First-principles data

r2SCAN+rVV10 predicts that Mg4 cluster adsorbed on Si(111) with 1 ML H (H to top Si atom ratio of 1:1) (lowest-energy structure lying parallel to the surface) has a shortest Mg-Mg bond length in the cluster of 3.09 Å, a shortest interatomic distance to H in the surface of 2.51 Å, a Q_Bader of the cluster of 0.62 e, a Hirshfeld-partitioned net spin moment on the supported cluster of 0.0 Bohr magnetons and a cluster/support interaction energy with the isolated cluster kept at its adsorbed geometry (positive for attraction) of 0.81 eV.

r2SCAN+rVV10 predicts that magnesium cluster (n = 3) on a monolayer WSe2 support (most stable three-dimensional or standing geometry) (remark: the program warned about an electronic state; the heaped form may be barely stable, or a saddle) has a shortest Mg-Mg bond length in the cluster of 3.04 Å, a shortest interatomic distance to Se in the surface of 2.82 Å, a Hirshfeld-partitioned net spin moment on the supported cluster of 0.3 Bohr magnetons and a cluster/support interaction energy with the isolated cluster kept at its adsorbed geometry (positive for attraction) of 0.67 eV.